BaAl4O7 (C2/c, monoclinic) (+3.6% strain applied along the [001] axis) was studied in PBEsol, where its effective mass of electrons equals 0.42 m_e.
C10H6F6N2O2 (P-1, triclinic) was studied in LDA (remark: doubtful), where its effective mass of electrons equals 2.34 m_e.
rhombohedral tetraaluminium tricarbide was studied in PBEsol, where its effective mass of electrons equals 0.34 m_e.
AlB2N3 (C2/m) (at 1 GPa) was studied in revTPSS, where its effective mass of electrons equals 0.63 m_e.